Computed values

formula, system, theory, remark, quadrupole coupling C_Q of ¹⁷O [MHz]
amorphous Ga2O3, "O atom (bonded to 3 Ga at 1.82 to 2.07 Å), pristine, quenched model 4", HSE06 on r2SCAN geometries, such values missed their lab check; a learned potential made the glass, 5.02
amorphous indium gallium zinc oxide with an atomic ratio of In:Ga:Zn = 5:1:6, "O atom (bonded to 1 In and 2 Zn; to 2 In and 2 Zn without the defect; 3.49 Å from the defect) at an O vacancy holding one H (charge -1; as H on metal; the missing O was bonded to 1 In, 1 Ga and 1 Zn; nearest metals In at 1.7 Å, In at 2.0 Å, In at 2.3 Å, Zn at 2.3 Å and Zn at 3.7 Å)", HSE06 on r2SCAN geometries, "such values missed their lab check; a learned potential made the glass; the structure isn't a minimum in HSE06; metals trap two of the electrons, and in HSE06 such forms are almost never as stable as charge +1", 2.91